DFT results

| Formula | Case | Functional | Remark | Result |
|---|---|---|---|---|
| the reaction RuCl2(CO)2* → RuCl(CO)2* + Cl* on Ru(0001) | - | optB88-vdW//rev-vdW-DF2 | this method puts whole depositions too far uphill | reaction energy (each species adsorbed separately) 0.02 eV |
| Si(100)-(2×1), with one H on each dimer atom | etch step F2(g) → F (on a further Si and a further Si) + F (on its neighbour Si), with the surface's Si-Si parted (the first reaction of F2 near the Ge-Si back bond of (*Si)2(*SiH)GeH; Ge in place of the reacting Si atom), 1.18 nm² cell | r2SCAN+rVV10 | not checked against measurements | reaction energy (from the separated reactants to the product) -5.61 eV |
| bare Ir(111) | reaction aniline → C6H6N* + H* (by C-H scission), 1.02 nm² cell | optB88-vdW//r2SCAN+rVV10 | not checked against measurements | reaction energy (from the separated reactants to the adsorbed products, with the surface annealed) -1.33 eV |
| non-crystalline SiO2 with 4.1 surface OH groups per square nanometer | reaction O-H* + SiH(NMe2)3 → O-Si(NMe2)3* + H2 (SiH(NMe2)3 = tris(dimethylamino)silane), 1.45 nm² periodic slab model | HSE06-D3(BJ)//r2SCAN+rVV10 | not checked against measurements; one patch of a glass that a learned potential made; the slab has a lower form | reaction energy (from the separated reactants to the adsorbed products) -1.87 eV; reaction energy (from the separated reactants to the separated products) -1.77 eV; reaction energy (from the separated reactants to the separated products, with the surface annealed) -1.87 eV; desorption energy of the gaseous product 0.11 eV |
| Al(CH3)3* + MoF6* → Al(CH3)3F* + MoF5* on Mo(110) | - | r2SCAN+rVV10//rev-vdW-DF2 | this method puts whole depositions too far uphill; an adsorbed state has a lower form, perhaps behind a barrier | reaction energy (each species adsorbed separately) -1.70 eV |
| dissociation of adsorbed NH2 into adsorbed NH and H on Cu(111) | - | r2SCAN+rVV10//rev-vdW-DF2 | not checked against measurements | reaction energy (each species adsorbed separately) 0.29 eV |
| non-crystalline HfO2 with 6.7 surface OH groups per square nanometer | reaction [C2H5S]* + Hf(NMe2)4 → NMe2* + [C2H5S]Hf(NMe2)3 (Hf(NMe2)4 = tetrakis(dimethylamido)hafnium) at a full inhibitor layer of ethanethiol (bound by EtSH + OH* → C2H5S* + H2O; 3.3 per nm²), less one molecule per cell,, 1.19 nm² periodic slab model | ωB97M-V//r2SCAN+rVV10 | not checked against measurements; in the adsorbed product the ligand only bridges to the surface; one patch of a glass that a learned potential made | reaction energy (from the separated reactants to the adsorbed products) -1.22 eV |
| dissociation of adsorbed CH3O into CH3* and O* on Si-terminated CoSi2(111) | - | r2SCAN+rVV10//rev-vdW-DF2 | not checked against measurements | reaction energy (each species adsorbed separately) -0.44 eV |